First-principles data

PBEsol run on a single Y adatom on Ti(0001) (remark: the program warned about an electronic state) finished: nearest-neighbor Ti distance at the saddle point of the minimum-barrier hop = 2.83 angstrom, height above the topmost atom of the clean surface at the saddle point of the lowest-barrier hop = 2.28 angstrom, magnitude of the adatom's Hirshfeld magnetic moment (spin only) at the easiest hop's transition state = 0.01 μ_B